## α-cristobalite SiO2(101) with 4.9 single silanols per nm², band of the Si-O stretch of O bonded to Hf and Si (mixed with the Hf-O stretch of O bonded to Hf and Si; one mode per cell) at the reacting site before the step Hf-O-H* + SiCl4 → Hf-O-SiCl3* + HCl (earlier: HfCl4 binds at O-H and loses Cl as HCl, then H2O replaces the grafted group's Cl with OH, releasing HCl (three times)), 1.6 nm² cell
GGA-PBEsol results
remark: not checked against measurements
integrated IR absorption intensity per cell, polarised along the surface normal: 180 km/mol

## Si(001)(2×1)-H, band of the twist of GeH2 bonded to two Si (mixed with the wag of GeH2 bonded to two Si; 2 modes per cell) at the reacting site before the step H* + H* → H2(g) (with one atom from each of two neighbouring top atoms that aren't dimerised (GeH-H and GeH-H); each site atom also has an outer H), 2.4 nm² cell
GGA-PBEsol results
remark: not checked against measurements; rough, from few k-points
IIR per cell (in-plane, x + y): 330 km/mol